Q: What does r²SCAN+rVV10 give for Cs3Ac2NpTe6 [#12]?
A: The calculated SOC-corrected band gap is 1.04 eV.

Q: What does r²SCAN+rVV10 give for IrBrCl6 [#15]?
A: The calculated SOC-corrected band gap is 0.21 eV.

Q: What does HSE give for a random alloy of Ba1.125Sr1.875GeO [Pnma]?
A: The calculated SOC-corrected band gap is 0.58 eV and the calculated band gap bowing parameter is 0.28 eV.

Q: What does r²SCAN+rVV10 give for Tl4YNp3Se8 [#166]?
A: The calculated SOC-corrected band gap is 0.73 eV.

Task: estimate the r²SCAN+rVV10 result for Tl2CeNp2S6 [#12].
Answer: calculated SOC-corrected band gap 0.08 eV

Q: What does r²SCAN give for CsPuMo2O8 [#164]?
A: The calculated SOC-corrected band gap is 0.26 eV.

Q: What does r²SCAN give for CsBa2PuO5 [#71]?
A: The calculated SOC-corrected band gap is 1.04 eV.

Task: estimate the r²SCAN+rVV10 result for NaPb2NpBr8 [#10].
Answer: calculated SOC-corrected band gap 1.31 eV

Task: estimate the r²SCAN result for TmBi2O4I [#123] (remark: 4f levels left out).
Answer: calculated SOC-corrected band gap 1.38 eV and calculated lowest direct energy gap with spin–orbit effects 1.60 eV

Q: What does HSE give for K2PrBiS4 [#10] (remark: 4f levels left out)?
A: The calculated SOC-corrected band gap is 2.33 eV and the calculated lowest direct energy gap with spin–orbit effects is 2.41 eV.

Q: What does HSE give for Cs3PmBi2Te6 [#12] (remark: 4f levels left out)?
A: The calculated SOC-corrected band gap is 1.57 eV and the calculated lowest direct energy gap with spin–orbit effects is 1.71 eV.

Q: What does r²SCAN+rVV10 give for IrCl6F2 [#14]?
A: The calculated SOC-corrected band gap is 0.46 eV.

Q: What does GW (G₀W₀@r²SCAN) give for Cu6SnWSe8 [#216]?
A: The calculated SOC-corrected band gap is 0.96 eV.

Q: What does r²SCAN give for Rb3Np(PO4)2 [#12]?
A: The calculated SOC-corrected band gap is 1.49 eV.

Q: What does HSE give for KPbTbCl6 [#163] (remark: 4f levels left out)?
A: The calculated SOC-corrected band gap is 4.81 eV and the calculated lowest direct energy gap with spin–orbit effects is 4.85 eV.

Task: estimate the HSE result for LaAuOSe [#4].
Answer: calculated SOC-corrected band gap 2.07 eV and calculated lowest direct energy gap with spin–orbit effects 2.10 eV

Task: estimate the r²SCAN result for Ba4TiIrO8 [#65].
Answer: calculated SOC-corrected band gap 0.37 eV

Task: estimate the r²SCAN+rVV10 result for K2IrBr4F2 [#12].
Answer: calculated SOC-corrected band gap 0.47 eV

Q: What does HSE give for Pb2TmSbO6 [#148] (remark: 4f levels left out)?
A: The calculated SOC-corrected band gap is 3.68 eV and the calculated lowest direct energy gap with spin–orbit effects is 3.68 eV.

Task: estimate the r²SCAN+rVV10 result for K2Ho2US6 [#12] (remark: 4f levels left out).
Answer: calculated SOC-corrected band gap 0.86 eV

Q: What does r²SCAN give for HoBi2O4I [#123] (remark: 4f levels left out)?
A: The calculated SOC-corrected band gap is 1.35 eV and the calculated lowest direct energy gap with spin–orbit effects is 1.57 eV.

Q: What does HSE give for K4Sm3BiS8 [#166] (remark: 4f levels left out)?
A: The calculated SOC-corrected band gap is 3.04 eV.

Task: estimate the HSE result for K3DyBi2Se6 [#12] (remark: 4f levels left out).
Answer: calculated SOC-corrected band gap 1.90 eV and calculated lowest direct energy gap with spin–orbit effects 1.98 eV

Q: What does HSE give for TbBi2O4I [#123] (remark: 4f levels left out)?
A: The calculated SOC-corrected band gap is 1.73 eV and the calculated lowest direct energy gap with spin–orbit effects is 1.98 eV.